Calculated properties

Formula & Case & Method & Remark & Result \\
\hline
S substituting for Co at the coincidence interface of CoAl(110) with Si-terminated 3C-SiC(111) & one solute atom per 0.90 nm², matched at 8:11 surface cells, rotated by 12.4°, SiC strained by 3.1% and -3.3% & DFT (PBEsol) & the same calculation in r2SCAN missed its lab check; an idealized interface, with no sites tried inside the SiC; the host has moments that may be an artifact; the interface was relaxed in a higher electronic state & solute-induced change in the work of separation per solute atom in the Rice-Wang model, solute on the CoAl side after fracture (negative = embrittling) -1.61 eV \\
amorphous Ga-Zn-O with Ga:Zn = 1:5 & O atom (bonded to 1 Ga and 2 Zn at 1.84 to 1.95 Å), quenched, defect-free, sample ID 2 & r2SCAN with semicore states & such values missed their lab check; a learned potential made the glass; the sign means little, as η is near 1 & ¹⁷O NMR quadrupolar coupling parameter C_Q 4.63 MHz \\